Computed values

ordered Hf0.5Zr0.5N(10-10) surface [P63/mmc, no. 194], outermost layer Zr (out of ZrN2), subsurface 2 N (out of ZrN2) and 2 Hf | r2SCAN | work function φ: 3.12 eV
calcium manganese oxide Ca2Mn3O8 [C2/m, no. 12], (100) slab, outermost layer Ca, subsurface 4 O, from the bulk band edges | HSE06 | CBM depth below vacuum: 0.61 eV
Ni0.25Fe0.75WO4 [P2/c, no. 13], random solid solution | HSE06 | calculated E_gap: 2.26 eV
AuSb2F12(001) surface [P-1, no. 2], outermost layer F, subsurface F and SbF, from the bulk band edges | HSE06 | IP: 10.67 eV
Mg2NF [I41/amd], interstitial Mg | DD-RSH-CAM (remark: further charges may be stable) | charge-state transition level (0/2+) referenced to the VBM: 4.04 eV | charge-state transition level (0/2+) under the CBM: 0.84 eV
Heusler SnCrRu2(100) surface, outermost layer a half-occupied layer of Ru, subsurface CrSn | r2SCAN | mean in-plane tensile surface stress: 2.2 N/m
barium thulium copper oxide Ba2TmCu3O6 [P4/mmm, no. 123], (102) slab, outermost layer O, subsurface Cu (out of CuO), O and Ba | r2SCAN | work function φ: 3.90 eV
barium lanthanum oxide BaLa2O4 [Fd-3m, no. 227], Ba_i defect | r2SCAN with HSE06 band edges (remark: further charges may be stable) | N_unpaired (q = +2): 0.00 | N_unpaired (q = +1): 1
Gd2CBr [P63/mmc], (10-11) surface, ending in Gd over C | r2SCAN | work function φ: 3.04 eV
chalcopyrite silver gallium telluride, Va_Te defect | r2SCAN+rVV10 with HSE06 band edges | N_unpaired (q = +2): 0.00 | N_unpaired (q = 0): 0.00 | N_unpaired (q = -1): 1 | N_unpaired (q = -2): 0.00
BiSbTe3 [P2/m], Zr on Bi's site, in the growth that favours it most | r2SCAN+rVV10 with HSE06 band edges (remark: further charges may be stable) | energy of formation for net charge +1 with the electron chemical potential at the VBM: 0.22 eV | energy of formation for net charge 0 with the electron chemical potential at the VBM: 0.86 eV
Re6Se7I4 [R3c, no. 161], F_I defect, Wyckoff site 18b, x = 0.07, y = 0.4, z = 0.95, at equilibrium with the host's decomposition phases | r2SCAN+rVV10 with HSE06 band edges | midgap formation energy: 0.68 eV